Calculated properties

Formula, System, Functional, Remark, Highest occupied state of the slab's upper half relative to the vacuum level [eV], "Lowest unoccupied eigenvalue of the upper half of the slab, aligned to the vacuum level [eV]"
"silicon (100)-(2×1) with a single bromine on each dimer atom, after 1.7 Br per nm² are replaced by fluorine", surface unit cell of 1.18 nm², HSE06//r²SCAN+rVV10, r2SCAN+rVV10 missed its lab check on level shifts, -6.42, -4.71